Calculated properties

A Ga atom (neighbours O at 1.86, 1.86, 1.91 and 1.92 Å; nearest metal Ga at 2.97 Å; 5.27 Å from the defect) at an O vacancy (charge +1; the missing O was bonded to 1 In and 2 Zn; nearest metals Zn at 1.7 Å, In at 2.2 Å, Zn at 2.3 Å, Zn at 3.7 Å and In at 4.0 Å) in amorphous InGaZnO4 of low density (5.24 g/cm³) was studied in r2SCAN (remark: a learned potential made the glass; this form is never the stable one in HSE06), where its s-orbital spin population in the atom's PAW sphere equals 0.002 electrons, its atomic p spin population (PAW sphere) equals 0.001 electrons and its atomic d spin population ρd within the PAW radius equals 0.001 electrons.
Within r2SCAN, a Ga atom (neighbours O at 1.85, 1.88, 1.90, 2.00 and 2.25 Å; nearest metal Zn at 2.88 Å; 3.88 Å from the defect) at an O vacancy (charge +1; the missing O was bonded to 3 Ga; nearest metals Ga at 1.7 Å, Ga at 1.9 Å, Ga at 2.2 Å, Ga at 3.4 Å and Ga at 3.5 Å) in amorphous In-Ga-Zn-O (In:Ga:Zn = 1:3:2) (remark: a learned potential made the glass; this form is never the stable one in HSE06) is found to have a s-orbital spin population in the atom's PAW sphere of 0.001 electrons, an atomic p spin population (PAW sphere) of 0.001 electrons and an atomic d spin population ρd within the PAW radius of 0.000 electrons.